{"formula": "Nb5Cu", "sg": "P4/mmm", "xc": "r2SCAN", "cell volume per atom [Å³/atom]": 17.0}
{"formula": "ScInSe3", "sg": "Cmc21", "xc": "r2SCAN+rVV10", "cell volume per atom [Å³/atom]": 26.5}
{"formula": "Zr2Fe2Ni5", "sg": "C2/m", "xc": "r2SCAN", "cell volume per atom [Å³/atom]": 13.1}
{"formula": "EuZnIn3", "sg": "I4mm", "xc": "r2SCAN+rVV10", "cell volume per atom [Å³/atom]": 24.6}
{"formula": "LaMg3Ir", "sg": "P21/m", "xc": "r2SCAN+rVV10", "cell volume per atom [Å³/atom]": 23.1}
{"formula": "NdTeSe2", "sg": "Cmcm", "xc": "optB86b-vdW", "cell volume per atom [Å³/atom]": 26.7}
{"formula": "Ti4ZnAl11", "sg": "P4/mmm", "xc": "r2SCAN", "cell volume per atom [Å³/atom]": 15.4}
{"formula": "Cu16Zn8Sn7GeS32", "sg": "Cm", "xc": "r2SCANh", "cell volume per atom [Å³/atom]": 19.7}
{"formula": "InTaSe2", "sg": "P-6m2", "xc": "r2SCAN", "cell volume per atom [Å³/atom]": 23.1}
{"formula": "YTi53C27N27", "sg": "P1", "xc": "r2SCAN", "cell volume per atom [Å³/atom]": 9.9}
{"formula": "Ca4MgN", "sg": "Cmcm", "xc": "r2SCAN+rVV10", "cell volume per atom [Å³/atom]": 28.1}
{"formula": "RuIr3", "sg": "I4/mmm", "xc": "r2SCAN", "cell volume per atom [Å³/atom]": 14.0}